According to DFT-PBE, an ultrathin sheet of GeSb₂SeTe₃ (remark: doubtful) has an E_vac − E_CBM of 3.75 eV. According to DFT-PBEsol, a (112̄0) slab of Hg₄ZnSe₅ [R3m, no. 160] (slab thickness = 4.3 Å) has an E_vac − E_CBM of 4.13 eV. According to HSE06@PBE, an ultrathin sheet of Bi₂Sb₂Se₃Te₃ [Cm, no. 8] (2-layer) (remark: doubtful) has an E_vac − E_CBM of 4.99 eV. At the r²SCAN+D4 level, a sheet of Bi2S3 [R-3m] (1 layer) shows an E_vac − E_CBM of 5.20 eV. Experiment gives BN (cubic, F-43m) an electron affinity of -0.3 eV. At the rev-vdW-DF2 level, an ultrathin sheet of r-boron nitride (number of layers: 1) shows an E_vac − E_CBM of 1.60 eV. According to DFT (LDA), the (010) surface of Si2N2O [Cmc21] (11.0 Å film) has an E_vac − E_CBM of 3.71 eV. According to PBE+D3(BJ), an ultrathin sheet of In₂SeS [P3m1, no. 156] (2-layer) (remark: doubtful) has an E_vac − E_CBM of 4.85 eV. At the HSE06@PBE level, a (010) slab of Ge₂STe [Cm, no. 8] (slab thickness = 6.0 Å) shows an E_vac − E_CBM of 3.98 eV. At the DFT-PBE level, a (112̄0) slab of ScAlN₂ [P3m1, no. 156] (slab thickness = 10.0 Å) shows an E_vac − E_CBM of 1.67 eV. As measured, ZnS (zincblende, F-43m) has an electron affinity of 3.9 eV. At the DFT (LDA) level, a (101̄0) slab of wurtzite zinc sulfide [P6₃mc, no. 186] (slab thickness = 13.0 Å) shows an E_vac − E_CBM of 3.84 eV. According to DFT (r2SCAN), a (112̄0) slab of Zn₂SSe [R3m, no. 160] (slab thickness = 7.9 Å) has an E_vac − E_CBM of 3.60 eV. According to revPBE+D3(BJ), a (010) slab of Si₂GeN₄ [P2₁/m, no. 11] (slab thickness = 7.4 Å) has an E_vac − E_CBM of 4.48 eV. According to WC, a (110) slab of rock-salt cesium chloride [Fm3̄m, no. 225] (slab thickness = 17.5 Å) has an E_vac − E_CBM of 0.58 eV. According to DFT-PBEsol, the (100) surface of orthorhombic Cu2GeSe3 [Imm2] (4.0 Å film) has an E_vac − E_CBM of 4.22 eV. According to HSE06@PBE, a (001) slab of PtPdSe₂S₂ [P2₁/c, no. 14] (slab thickness = 11.2 Å) has an E_vac − E_CBM of 4.86 eV. At the DFT (LDA) level, a (010) slab of NaSc₂AgO₄ [C2/m, no. 12] (slab thickness = 4.8 Å) shows an E_vac − E_CBM of 2.67 eV.